rev-vdW-DF2 gives Nb substituting for one Ti atom at a depth of 1.0 Å in Si-terminated C54 TiSi<sub>2</sub>(111) (c > b > a cell setting) (remark: the clean surface is partly reconstructed) a d<sub>min</sub>(Nb–Ti) of 3.15 Å.